{"formula": "N on O's site near the interface of amorphous Al2O3 on amorphous InGaZnO4", "case": "5.2 Å into the amorphous Al2O3 from interface 2, at a site bonded to 3 Al", "xc": "DFT-HSE06", "remark": "one site in one model", "net spin moment (charge state 0) [μB]": 1, "length of the N atom's shortest bond, to Al (charge state 0) [Å]": 1.793, "intrinsic atomic orbital (IAO) charge of the N atom (charge state 0) [e]": -0.78, "largest Hirshfeld spin of one atom, on N (charge state 0) [μB]": 0.72}
{"formula": "S_N substitutional at a three-Ga-backed N dangling-bond site near a Si3N4/polar-face GaN interface", "case": "at a depth of 1.0 Å in GaN, measured from interface 2 between its N face (000-1) and Si3N4", "xc": "DFT-HSE06", "remark": "one site in one model", "net spin moment (charge state 0) [μB]": 0.00, "length of the S atom's shortest bond, to Ga (charge state 0) [Å]": 2.207, "intrinsic atomic orbital (IAO) charge of the S atom (charge state 0) [e]": -0.12}
{"formula": "an O vacancy with 2 N in place of 2 O beside it near the interface of amorphous SiO2 on amorphous InGaZnO4 (model 2)", "case": "1.3 Å into the amorphous InGaZnO4 from interface 2", "xc": "DFT-HSE06", "remark": "one site in one model; the defect moves or rebonds away from this site", "net spin moment (charge state +6) [μB]": 0.00}
{"formula": "one NO molecule on suspended single-layer hexagonal BN with a 10-atom vacancy of two fused hexagonal rings, each of the 8 rim atoms bearing one H", "case": "the relaxed defect's two sides differ, and one is called the upper, in its physisorption well on the way out below", "xc": "rev-vdW-DF2 on r2SCAN+rVV10 geometries", "net spin moment [μB]": 1}
{"formula": "one Br atom on free-standing graphene with a Stone-Wales defect", "case": "permeation TS", "xc": "RPBE-D3(0) on r2SCAN+rVV10 geometries", "remark": "bonds of the sheet break open", "net spin moment [μB]": 1}
{"formula": "interstitial H atom near the interface of In0.5Ga0.5P strained in-plane to GaAs(001)", "case": "0.4 Å into GaAs from interface 1, bonded to 1 P in charge state +1 and to 1 Ga in charge state -1", "xc": "DFT-HSE06", "remark": "one site in one model", "net spin moment (charge state +1) [μB]": 0.00, "length of the H atom's shortest bond, to P (charge state +1) [Å]": 1.426, "intrinsic atomic orbital (IAO) charge of the H atom (charge state +1) [e]": -0.02}
{"formula": "interstitial H near the Si3N4/Si(111) interface", "case": "0.3 Å from interface 1 into the Si, q = +1: bonded to 1 N, q = -1: bonded to 1 Si", "xc": "DFT-HSE06", "remark": "one site in one model", "net spin moment (charge state 0) [μB]": 1, "length of the H atom's shortest bond, to Si (charge state 0) [Å]": 1.506, "intrinsic atomic orbital (IAO) charge of the H atom (charge state 0) [e]": -0.14, "largest Hirshfeld spin of one atom, on Si (charge state 0) [μB]": 0.41}
{"formula": "oxygen vacancy near the interface of germanium (111) with GeO2", "case": "site in the amorphous GeO2 film, 3.6 Å off interface 1, CN = 2 (Ge)", "xc": "DFT-HSE06", "remark": "one site in one model", "net spin moment (charge state 0) [μB]": 0.00, "shortest distance across the vacancy, Ge-Ge (charge state 0) [Å]": 2.54}
{"formula": "an O vacancy with added F near the interface of amorphous ZrO2 on amorphous Al2O3", "case": "0.1 Å into the amorphous Al2O3 from interface 1", "xc": "DFT-HSE06", "remark": "one site in one model", "net spin moment (charge state +1) [μB]": 0.00, "length of the F atom's shortest bond, to Al (charge state +1) [Å]": 1.827, "intrinsic atomic orbital (IAO) charge of the F atom (charge state +1) [e]": -0.52}
{"formula": "N_O point defect close to the interface of amorphous Al2O3 on amorphous InGaZn4O7", "case": "a-Al2O3 side, 0.3 Å from interface 1, local coordination 1 Al + 1 Ga + 2 Zn", "xc": "DFT-HSE06", "remark": "one site in one model", "net spin moment (charge state +1) [μB]": 0.00, "length of the N atom's shortest bond, to O (charge state +1) [Å]": 1.528, "intrinsic atomic orbital (IAO) charge of the N atom (charge state +1) [e]": -0.75}
{"formula": "Ti on Si's site near the interface of SiO2 on the polar faces of 4H-SiC", "case": "1.3 Å into the 4H-SiC from interface 2, the C face, (000-1), of 4H-SiC against SiO2, at a site bonded to 4 C", "xc": "DFT-HSE06", "remark": "one site in one model; its depth differs with its charge", "net spin moment (charge state -3) [μB]": 1, "length of the Ti atom's shortest bond, to O (charge state -3) [Å]": 1.903, "intrinsic atomic orbital (IAO) charge of the Ti atom (charge state -3) [e]": 1.19, "largest Hirshfeld spin of one atom, on Ti (charge state -3) [μB]": 0.80}
{"formula": "V_N–F complex near the pseudomorphic Al0.25Ga0.75N/GaN(0001) interface", "case": "1.6 Å into the Al0.25Ga0.75N from interface 2, the N face, (000-1), of GaN against Al0.25Ga0.75N", "xc": "DFT-HSE06", "remark": "one site in one model", "net spin moment (charge state 0) [μB]": 0.00, "length of the F atom's shortest bond, to Al (charge state 0) [Å]": 1.742, "intrinsic atomic orbital (IAO) charge of the F atom (charge state 0) [e]": -0.48}